According to GGA-PBEsol, Ba3MnSb2O6 [P-3m1] (at 6 GPa) has a total magnetic moment per atom of 0.35 Bohr magnetons per atom.
According to GGA-PBEsol, CrCo7 [P4/mmm] (+3% biaxial strain in the (001) plane) (remark: doubtful) has a total magnetic moment per atom of 0.97 Bohr magnetons per atom.
At the rev-vdW-DF2 level, HfZrMoSe6 [R3] shows a total magnetic moment per atom of 0.16 Bohr magnetons per atom.
According to r2SCAN meta-GGA, TiCo3B2 [P6/mmm] has a total magnetic moment per atom of 0.07 Bohr magnetons per atom.
At the GGA-PBEsol level, Mn3P [Cmcm] (-1.6% uniaxial strain along [010]) shows a total magnetic moment per atom of 0.35 Bohr magnetons per atom.
According to HSE06 hybrid DFT, Ca2MnI6 [P-31m] (at 0.5 GPa) has a total magnetic moment per atom of 0.56 Bohr magnetons per atom.
At the r2SCAN meta-GGA level, MnAl2TiO6 [R3] (+1% biaxial strain in the (0001) plane, other dimensions held) (remark: not the ground state) shows a total magnetic moment per atom of 0.50 Bohr magnetons per atom.
According to GGA-PBEsol, Y5Mo2O12 [C2/m] (-1.5% uniaxial strain along [100]) has a total magnetic moment per atom of 0.05 Bohr magnetons per atom.
At the DFT-LDA level, Ni7Al [I4/mmm] shows a total magnetic moment per atom of 0.31 Bohr magnetons per atom.
According to GGA-PBEsol, MnHfF6 [Fm-3m] (spins up-up-down-down) has a total magnetic moment per atom of 0.00 Bohr magnetons per atom.
According to SCAN, CrRuIr2 [P4/mmm] (on the lattice of NbRuIr2) (remark: doubtful) has a total magnetic moment per atom of 0.23 Bohr magnetons per atom.
According to r2SCAN meta-GGA, CoNi4Ru3 [Cmm2] has a total magnetic moment per atom of 0.49 Bohr magnetons per atom.
At the GGA-PBEsol level, Cu2MnGeS4 [I-42m] (-1% biaxial strain in the (001) plane) shows a total magnetic moment per atom of 0.61 Bohr magnetons per atom.
At the LAK level, Ga2CrTeO8 [Cmmm] (-1.2% biaxial strain in the (001) plane) shows a total magnetic moment per atom of 0.17 Bohr magnetons per atom.
At the WC level, NpIr2Si2 [P4/nmm] (+2.25% uniaxial strain along [001]) (remark: not the ground state) shows a total magnetic moment per atom of 0.70 Bohr magnetons per atom.
According to r2SCAN meta-GGA, Mn4Co3Pd [P4/mmm] has a total magnetic moment per atom of 2.16 Bohr magnetons per atom.
According to r2SCAN meta-GGA, Mn5P3 [I4/mcm] has a total magnetic moment per atom of 1.78 Bohr magnetons per atom.
At the r2SCAN meta-GGA level, gadolinium aluminum garnet (Gd3Al5O12) shows a total magnetic moment per atom of 1.05 Bohr magnetons per atom.
According to MS-PBEl, RbCuMnTe2 [I-4m2] has a total magnetic moment per atom of 1.00 Bohr magnetons per atom.
At the optB88-vdW level, Mn3Fe2Pt [P3m1] (remark: not the ground state) shows a total magnetic moment per atom of 2.59 Bohr magnetons per atom.
At the BLYP level, MoFe2Pt3 [P4/mmm] (-1.6% biaxial strain in the (001) plane) shows a total magnetic moment per atom of 1.06 Bohr magnetons per atom.
According to GGA-PBEsol, MnFe [P-6m2] (P-6m2 order with 64% unlike pairs) (remark: doubtful) has a total magnetic moment per atom of 0.07 Bohr magnetons per atom.
According to r2SCAN meta-GGA, Sr3TiFe2O9 [P4/mmm] (+0.8% uniaxial strain along [110]) has a total magnetic moment per atom of 0.53 Bohr magnetons per atom.
At the AM05 level, Fe3GaC2 [P63/mmc] shows a total magnetic moment per atom of 0.38 Bohr magnetons per atom.